1. Mn3Fe3Sn2 (P-6m2), +0.5% biaxial strain in the (0001) plane: PBEsol electronic DOS in a window of about ±0.2 eV centered on the Fermi energy 0.777 states/eV per atom, spin polarization around the Fermi energy 27.45 %, largest single-site spin moment (m_max) 1.881 μB, E_strain 0.528 meV/atom, mean in-plane normal stress in the tension-positive convention 1.452 GPa
2. ThCr2Si2-type SrPd2Sb2: PBEsol electronic DOS in a window of about ±0.2 eV centered on the Fermi energy 0.371 states/eV per atom
3. WC-type NbN (P-6m2), -2.4% biaxial strain in the (10-10) plane, other dimensions held: PBE electronic DOS in a window of about ±0.2 eV centered on the Fermi energy 0.120 states/eV per atom, E_strain 33.97 meV/atom, mean in-plane normal stress in the tension-positive convention -21.58 GPa
4. HfPt2Se6 (P-3m1): rev-vdW-DF2 electronic DOS in a window of about ±0.2 eV centered on the Fermi energy 0.124 states/eV per atom